Simulation summary

| Crystal | Symmetry | Theory | Result |
|---|---|---|---|
| BiCuMg30O32 | #123 | DFT-HSE06 | calculated energy gap 3.54 eV |
| MgNZr2 | #166 | DFT-r2SCAN | theoretical density 5.08 g/cm3; energy relative to competing phases 62 meV per atom; cohesive energy of the solid 5.44 eV atom⁻¹; Fermi-level density of states 0.67 per eV per atom |